hexagonal Al4SiC4 / r2SCAN meta-GGA / shear modulus: 122 GPa / Young's modulus: 292 GPa
Ca2TiTcO6(11-2) surface (P21/c) / r2SCAN meta-GGA / surface energy: 1.39 J/m²
ScIrS3 (C2/m) / r2SCAN+rVV10 / computed band gap: 0.54 eV
Au2ScRuO6 (Pc) / r2SCAN meta-GGA / volume: 13.2 Å³ per atom